Task: estimate the r2SCAN meta-GGA result for InAlN$_{2}$ [P3m1, trigonal] (-0.8% uniaxial strain parallel to [1$\bar{1}$00]).
Answer: strain-induced change in total energy 0.613 meV/atom and uniaxial tensile stress (negative in compression) -1.779 GPa

Task: estimate the PET-OMat-S (machine-learned potential) result for PuCl3 [P63/m] (+4.5% biaxial strain in the (0001) plane).
Answer: strain-induced change in total energy 8.848 meV/atom and mean in-plane stress σ$_{∥}$ (positive = tensile) 0.914 GPa